DFT results

[GGA-PBEsol] Sn2Pt4YCa (No. 187), Ag_Pt (next to 3 Ca, 4 Pt, 3 Sn and 1 Y), 1 in 16: density of states within about 0.4 eV of the Fermi energy = 0.472 states/eV per atom
[DFT-LDA] GaMg3 (No. 59), V_Ga[0], 32-atom cell: density of states within about 0.4 eV of the Fermi energy = 0.387 states/eV per atom
[optB86b-vdW] Y3IrPd2Al3 (P31m): density of states within about 0.4 eV of the Fermi energy = 0.702 states/eV per atom
[r2SCAN+D3(BJ)] Pt3Ir (No. 221), (111) face, 13.5 Å film (remark: doubtful): density of states within about 0.2 eV of the Fermi energy = 1.594 states/eV per atom
[N12] L12 Co3V: density of states within about 0.4 eV of the Fermi energy = 1.042 states/eV per atom
[r2SCAN+rVV10] InLiSe2 (No. 141), Sb_Se, 1 in 16: ΔE_sub = 2.4 eV
[r²SCAN] Nb8Rh (I4/mmm), neutral C interstitial, 27-atom cell, Rh-rich: formation enthalpy = -0.5 eV
[r2SCAN+SOC] PdCrAs (No. 62): density of states within about 0.4 eV of the Fermi energy = 0.346 states/eV per atom, maximum local spin moment = 3.517 Bohr magnetons, magnitude of the largest atomic orbital magnetic moment = 0.014 Bohr magnetons
[MACE-MPA-0 (machine-learned potential)] Ga2Zn2Sc (No. 139): elastic stiffness coefficient c44 = 40.37 GPa, Poisson's ratio (Hill) = 0.296, longitudinal wave velocity of the polycrystalline aggregate = 4.552 km/s, transverse acoustic velocity vT in polycrystalline form = 2.451 km/s, Debye temperature from elastic wave velocities = 314.2 K
[DFT-LDA] Zn3Cd2Mg3O8 (No. 6), V_Cd[0] (site 2 of 2), 32-atom cell: total magnetization of the cell = 2 Bohr magnetons, maximum local spin moment = 0.340 Bohr magnetons
[optB88-vdW] AuAg4Ga (Amm2), Sn substituting for Ga, 1 in 6 (remark: doubtful: it includes the strain energy of another functional's geometry): ΔE_sub = 0.2 eV
[GGA-PBEsol] Sr (Im-3m), (111) surface, 13.5 Å film: specific surface energy = 0.5 J/m²
[r²SCAN] AlN (No. 160), C_N (site 2 of 5), 1 in 35: total magnetization of the cell = 1 Bohr magnetons, maximum local spin moment = 0.423 Bohr magnetons
[r2SCAN+rVV10] CuAgBa2 (No. 11), (010) face, 6.9 Å film: density of states within about 0.2 eV of the Fermi energy = 0.792 states/eV per atom
[SevenNet-l3i5 (machine-learned potential)] CuNi4Co (No. 123), (101) face, 9.6 Å film: specific surface energy = 2.2 J/m²
[GGA-PBEsol] V4Cu3AgO12 (No. 204), Ag_V[0], 40-atom cell, from the pure elements: formation enthalpy = 7.8 eV
[BEEF-vdW] AlPt5Mg4 (No. 123), In_Al, 1 in 4 (remark: doubtful: it includes the strain energy of another functional's geometry): ΔE_sub = 1.9 eV
[r2SCAN+D3(BJ)-ATM] ScB4 (No. 127): density of states within about 0.4 eV of the Fermi energy = 0.127 states/eV per atom
[PET-MAD-S 1.6 (machine-learned potential)] Ge2BiSb3Te8 (No. 8) (remark: doubtful: it includes the strain energy of another functional's geometry): formation enthalpy = -0.1 eV atom⁻¹
[GGA-PBEsol] Ga5MoHf2 (No. 139), V_Ga[0] (next to 6 Ga, 4 Hf and 2 Mo), 32-atom cell: density of states within about 0.4 eV of the Fermi energy = 0.504 states/eV per atom
[r²SCAN] ZnAu3Y3Mg2 (No. 8), Au_Mg[0], 27-atom cell, from the pure elements: formation enthalpy = -0.5 eV
[HSE] Zn5Sc4Ca (No. 123), (101) face, 13.2 Å film: density of states within about 0.2 eV of the Fermi energy = 0.582 states/eV per atom
[r2SCAN+D4] CaFAt (P4/nmm): hole eff. mass (directional harmonic avg.) = 0.672 m0
[HISS] Ni2PdCo3 (No. 123), (110) face, 5.3 Å film: theoretical band gap = 0.0 eV